Simulation summary

## transfer of one nitrogen atom from N2O* to the surface, leaving NO*, on Ru(0001) initially covered with 1.9 Cp rings/nm², supercell area of 1.59 nm²
harmonic transition-state theory on RPBE//rev-vdW-DF2 results
log10(k_1/s⁻¹), forward step, T = 200 °C: 11.8
log10(k_1/s⁻¹), forward step, T = 300 °C: 12.0
log10(k_1/s⁻¹), forward step, T = 400 °C: 12.1
lg(k_rev/s⁻¹) at 300 °C, site-normalised, unit coverages: -5.9
log10 of the reactive sticking probability at 300 °C, assuming no blocking by the layer: -1.9